diamond cubic Si in Fd-3m, Hf on Si's site, neutral, Hf relaxed off the site, 1e20 defects/cm³ / HSE06 (partly with r²SCAN force constants) + T-matrix and Boltzmann transport (remark: the same calculation in r2SCAN missed its lab check; from a small supercell, whose images affect the defect strongly) / mean rate of pure mass-difference scattering of phonons by defects at 1 THz 0.99 ns⁻¹ / mean rate of pure mass-difference scattering of phonons by defects at 1.5 THz 8.4 ns⁻¹ / mean rate of pure mass-difference scattering of phonons by defects at 2 THz 80 ns⁻¹ / mean rate of pure mass-difference scattering of phonons by defects at 3 THz 190 ns⁻¹ / mean rate of pure mass-difference scattering of phonons by defects at 4 THz 78 ns⁻¹ / mean rate of pure mass-difference scattering of phonons by defects at 6 THz 72 ns⁻¹
clean (001) face of TiSi2 in the C54 structure, N atom (bonded to 2 Si and 3 Ti of the surface) of reacted NF3 (split into N (on Si and Ti), F (on Si) and 2 × F (on Ti)), coverage 0.64 per nm² / r²SCAN+rVV10 (remark: the thin slab distorts; the surface is metastable, as it has a lower form; other products may be lower) / N–Si bond length to the surface 1.74 Å / shortest N–Ti bond length to the surface 2.26 Å / maximum N–Ti bond distance to the substrate 2.42 Å / perpendicular height above the outermost heavy atom of the adsorbate-free substrate 0.1 Å
reaction SiClOCH(CH2N(CH3)2)(CH3)* → SiOCH(CH2N(CH3)2)(CH3)* + Cl* on Ni/Si-terminated NiSi(010) (axes b < a < c) / RPBE//rev-vdW-DF2 (remark: the surface itself rearranges) / activation energy from the adsorbed reactant 0.40 eV
β-Si3N4(0001), surface coverage 6.0 NH2 nm⁻² and 6.0 NH nm⁻², reaction N-H* + N-SiCl3* → (N)2SiCl2* + HCl (later ligand exchange; following N-H* + SiCl4 → N-SiCl3* + HCl; the grafted Si is bonded to one NH of the surface), 1.50 nm² cell / r²SCAN+rVV10 / ZPE contribution to the activation energy -0.09 eV / ZPE(separated products) − ZPE(initial state) -0.15 eV
gas-phase conversion of TiCl4 to Ti(HCOO)Cl3 via protonolysis by HCOOH with release of HCl / ωB97X-D3(BJ) / new Ti–O bond length in the first product 2.00 Å / Mayer bond order of the new Ti-O bond in the first product 1.17 / charge on Ti in the first product from Hirshfeld population analysis 0.47 e / length of the newly formed H–Cl bond in the second product 1.28 Å / MBO(H–Cl) for the new bond in the second product 0.99
dissociation of adsorbed MoI into adsorbed Mo and I on Mo(321) / optB88-vdW//rev-vdW-DF2 (remark: this method puts whole depositions too far uphill) / ΔE_rxn (species adsorbed separately) 0.09 eV
gaseous HfF(NH3)⁻, triplet, anion of: amminefluorohafnium / B2GP-PLYP-D3(BJ)//ωB97X-D3(BJ) (remark: the singlet is spin-contaminated, so the true gap is probably about twice this; a ground state's spin is unsure; more diffuse functions might bind the anion more) / triplet-to-singlet electronic energy change 0.03 eV
zinc blende GaN with Sc on 41.7% of the cation sites, stress-free, one quasi-random Ga28Sc20N48 cell / r²SCAN (remark: not checked against measurements) / ΔE vs. wurtzite (B4) 30.5 meV per formula unit
AlN(0001) slab in which three of every four top aluminum atoms carry NH2 and the fourth carries NH3, tetrakis(ethylmethylamido)hafnium adsorbed, 1.00 nm² cell, gas at 10 Pa / transition-state theory on optB88-vdW//r²SCAN+rVV10 (remark: not checked against measurements; crowded by its periodic images; the polar slab has an unscreened field) / log10 of the equilibrium fractional coverage by the intact molecule at 250 °C, ignoring reactions -4.2
tetragonal barium metatitanate, Y substituting for Ba (YBa) / r²SCAN (remark: the perfect host is probably unstable at 0 K) / QTAIM charge of the Y atom with the defect in the +1 charge state 2.26 e
α-Al2O3 in R-3c, Y on Al's site / HSE (remark: the host's gap may be too narrow) / (+1/0) charge transition level above the VBM 0.36 eV / (+1/0) charge transition level below the CBM 7.75 eV
decomposition of adsorbed SiCl3N(C(CH3)(NCH(CH3)2))(CH(CH3)2) to adsorbed N,N'-diisopropylacetamidinate and adsorbed SiCl3 on the silicon-terminated (111) surface of NiSi2, iPr-amd: N,N'-diisopropylacetamidinate / optB88-vdW//rev-vdW-DF2 (remark: the same calculation in rev-vdW-DF2 missed its lab check; a lower, chelated state may have been missed; the saddle is mainly another motion than the bond's breaking) / activation energy from the adsorbed reactant 0.80 eV
MeOH adsorbate on a clean GaAs(110) surface, coverage 0.74 per nm², intact / HSE06-D3//r²SCAN+rVV10 (remark: the same calculation in r2SCAN+rVV10 missed its lab check) / E_slab+ads − E_slab − E_ads,free -0.99 eV
rutile TiO2 supercell (8 formula units) with 1 Zr substituting for Ti, (101) film clamped to the lattice of MoO2, space group P1, the ideal rutile cell's axes, single domain at 0 K and fixed strain / GGA-PBEsol (remark: the same calculation in r2SCAN+rVV10 missed its lab check; for one orientation of the dopants; the cell is polar, so this may be a frozen ferroelectric's response; r2SCAN+rVV10 missed a lab check of how strain shifts anatase's soft mode; undoped rutile TiO2 comes out much too soft) / field-induced polarization perpendicular to the film at 1 MV/cm, for the softer field polarity 14.03 μC/cm² / stored energy density at an out-of-plane field of 1 MV/cm in the softer direction 6.91 J/cm³
the gas-phase dissociation GeH3Cl → GeH2Cl + H / r²SCAN-D4//ωB97X-D3(BJ) (remark: not checked against measurements) / BDE(0 K) 3.38 eV
gas-phase dissociative ionization e⁻ + AlF3(py) → AlF3 + pyridine⁺ + 2 e⁻, py: pyridine / PBE0-D3(BJ)//ωB97X-D3(BJ) (remark: not checked against measurements) / 0 K thermochemical threshold energy 10.80 eV